GGA-PBEsol run on tetragonal La2NiGa10 (I4/mmm, no. 139), r2SCAN structure finished: Fermi velocity averaged over the Fermi surface = 6.54 ×10⁵ m/s
RPBE//rev-vdW-DF2 run on reaction Ir(MeCp)(chd)(g) + 9/2 H2(g) → Ir(s) + 6 C2H4(g), chd: 1,3-cyclohexadiene (remark: this method missed its lab check, putting depositions too far uphill) finished: ΔE_rxn (electronic) = -0.47 eV, reaction free energy at 200 °C with each gas at 1 bar = -1.32 eV, reaction free energy at 300 °C with each gas at 1 bar = -1.60 eV, reaction free energy at 400 °C with each gas at 1 bar = -1.86 eV
rev-vdW-DF2//r2SCAN+rVV10 run on amorphous SiO2 with 4.1 OH per nm², MoOF4 adsorbed on a full inhibitor layer of acetic acid (bound by AcOH + OH* → C2H3O2* + H2O; 3.4 per nm²), 1.45 nm² cell (remark: not checked against measurements; one patch of a glass that a learned potential made; the slab has a lower form) finished: adsorption energy for molecular (undissociated) adsorption, negative if favourable = -0.87 eV
r2SCAN+rVV10 run on polar orthorhombic (Pca21) ZrO2 with Mn on 3.12% of the cation sites and compensating vacancies on 1.56% of the O sites, stress-free, one quasi-random Zr31MnO63 cell, uniform polarization reversal with the polar and spacer layers swapping roles (remark: not checked against measurements) finished: polarisation switching barrier = 42.1 meV per formula unit, energy of the switched state referenced to the as-built state, dopants staying on the same sites = 17.7 meV per formula unit, ferroelectric polarization P_s along c, half of the total reversal 2P_s = 50.6 μC/cm2
transition-state theory on HSE06-D3(BJ)//r2SCAN+rVV10 run on amorphous Al2O3 with 7.2 OH per 100 Å² of surface, reaction [C5H9O2]* + Mo(CO)6 → [C5H9O2]Mo(CO)5* + CO at a full inhibitor layer of pivalic acid (bound by tBuCOOH + OH* → C5H9O2* + H2O; 3.6 per nm²), less one molecule per cell,, 1.11 nm² cell, gas at 10 Pa (remark: not checked against measurements; one patch of a glass that a learned potential made; the slab has a lower form; with estimated vibrations) finished: log₁₀ of the net reaction rate per surface site (s⁻¹) at 150 °C, side reactions ignored = -15.6, log₁₀ of the net reaction rate per surface site (s⁻¹) at 250 °C, side reactions ignored = -12.7, log₁₀ of the net reaction rate per surface site (s⁻¹) at 350 °C, side reactions ignored = -10.7
HSE06 on r2SCAN geometries run on a-InGaZnO (In:Ga:Zn = 1:3:6), O atom (neighbours Zn at 1.89 Å (which has 4 O), Ga at 1.93 Å (3 O), Zn at 2.10 Å (4 O), Zn at 2.11 Å (5 O); 3.66 Å from the defect) at an O vacancy holding one H (charge 0; as H on metal; the missing O was bonded to 2 Ga and 1 Zn; nearest metals Ga at 1.8 Å, Zn at 2.0 Å, Ga at 2.4 Å, Zn at 2.5 Å and Zn at 3.1 Å) (remark: a learned potential made the glass; it may ionize in a larger cell; this form is never the stable one in HSE06) finished: s contribution to the local spin moment in the PAW sphere = 0.006 electrons, spin-up minus spin-down p occupancy of the atom's PAW sphere = 0.060 electrons
r²SCAN run on peroxy linkage formed by self-trapped holes (charge state +2) in an amorphous oxide of In and Ga in the atomic ratio 3:1, charge +2, as a peroxide ion, with O bonded to In at 2.16 Å, In at 2.22 Å, In at 2.51 Å, and O bonded to Ga at 1.97 Å, In at 2.11 Å (remark: a learned potential made the glass) finished: bond distance R_O–O = 1.455 Å, wavenumber of the highest harmonic normal mode of the defect in a frozen host = 912 1/cm, average Bader charge of those O atoms = -0.70 e
r2SCAN with HSE06 band edges run on monoclinic ScAl7N8 (Cm, no. 8), zirconium-for-aluminum substitution (ZrAl), an ordered alloy, on the 2a site with 4 N neighbours at a mean 1.91 Å (remark: this method missed its lab check) finished: highest stable defect charge state = 1 e, lowest thermodynamically stable charge state = -1 e